hexagonal ScTi3S4 (#187)
functional: r²SCAN
elastic shear modulus: 95 GPa
modulus of elasticity: 231 GPa

Mg3Ti4N7 (R3)
functional: r²SCAN
elastic shear modulus: 182 GPa
modulus of elasticity: 432 GPa

orthorhombic BeSiP2 (#33)
functional: r²SCAN
elastic shear modulus: 76 GPa
modulus of elasticity: 182 GPa

CuCrO4 (Cmcm)
functional: r2SCAN+U
elastic shear modulus: 40 GPa
modulus of elasticity: 104 GPa

monoclinic TiV2C3 (#12)
functional: r²SCAN
elastic shear modulus: 220 GPa
modulus of elasticity: 530 GPa

Ba2Ta5Nb10O32 (P-1)
functional: r²SCAN
elastic shear modulus: 73 GPa
modulus of elasticity: 187 GPa

orthorhombic CaScB3O7 (#35)
functional: r²SCAN
elastic shear modulus: 123 GPa
modulus of elasticity: 308 GPa

trigonal TiMo2C2 (#164)
functional: PBEsol
elastic shear modulus: 148 GPa
modulus of elasticity: 380 GPa

orthorhombic NaLiTe (#62)
functional: r2SCAN+rVV10
elastic shear modulus: 17 GPa
modulus of elasticity: 43 GPa

Hf5MoN6 (C2/m)
functional: r²SCAN
elastic shear modulus: 148 GPa
modulus of elasticity: 379 GPa

tetragonal Nb5Ge3 (#140)
functional: r²SCAN
elastic shear modulus: 102 GPa
modulus of elasticity: 260 GPa

Ba2YGaO5 (P21/c)
functional: r²SCAN
elastic shear modulus: 45 GPa
modulus of elasticity: 115 GPa

K2SnCl2F2 (Pnma)
functional: r2SCAN+rVV10
elastic shear modulus: 10 GPa
modulus of elasticity: 27 GPa

orthorhombic MgAlF5 (#71)
functional: r²SCAN
elastic shear modulus: 52 GPa
modulus of elasticity: 134 GPa

monoclinic nickel bromate (#4)
functional: r2SCAN+U
elastic shear modulus: 20 GPa
modulus of elasticity: 49 GPa

monoclinic Ti5C4H (#12)
functional: r²SCAN
elastic shear modulus: 164 GPa
modulus of elasticity: 394 GPa

trigonal Sc2VC2 (#164)
functional: r²SCAN
elastic shear modulus: 68 GPa
modulus of elasticity: 173 GPa

NaTlCl2 (R-3m)
functional: r2SCAN+rVV10
elastic shear modulus: 12 GPa
modulus of elasticity: 31 GPa

orthorhombic Y2Ti3O9 (#62)
functional: r²SCAN
elastic shear modulus: 101 GPa
modulus of elasticity: 256 GPa

monoclinic SrCa3Sn4O12 (#6)
functional: r²SCAN
elastic shear modulus: 88 GPa
modulus of elasticity: 223 GPa

rhombohedral MgGe2P2Cl2 (#166)
functional: r2SCAN+rVV10
elastic shear modulus: 21 GPa
modulus of elasticity: 51 GPa

tetragonal DyMg2Rh3 (#139)
functional: r²SCAN
elastic shear modulus: 56 GPa
modulus of elasticity: 145 GPa

hexagonal HfTi2TaN4 (#194)
functional: r²SCAN
elastic shear modulus: 181 GPa
modulus of elasticity: 452 GPa

Ba2AsF (R-3m)
functional: r²SCAN
elastic shear modulus: 13 GPa
modulus of elasticity: 34 GPa

rhombohedral Zr6Al3BC7 (#160)
functional: r²SCAN
elastic shear modulus: 143 GPa
modulus of elasticity: 347 GPa

monoclinic Zn5Ga16O2N18 (#8)
functional: r²SCAN
elastic shear modulus: 34 GPa
modulus of elasticity: 91 GPa

orthorhombic PdRh3Mo2O12 (#35)
functional: r2SCAN+U
elastic shear modulus: 99 GPa
modulus of elasticity: 263 GPa

rhombohedral perovskite mercury titanate (#167)
functional: r²SCAN
elastic shear modulus: 87 GPa
modulus of elasticity: 229 GPa

monoclinic nickel pyrovanadate (#12)
functional: r2SCAN+U
elastic shear modulus: 49 GPa
modulus of elasticity: 132 GPa

trigonal LiGaTi2O6 (#162)
functional: r²SCAN
elastic shear modulus: 97 GPa
modulus of elasticity: 249 GPa

cubic Cd3Sn (#221)
functional: r2SCAN+rVV10
elastic shear modulus: 5 GPa
modulus of elasticity: 15 GPa

hexagonal CsCdAs (#194)
functional: r2SCAN+rVV10
elastic shear modulus: 19 GPa
modulus of elasticity: 47 GPa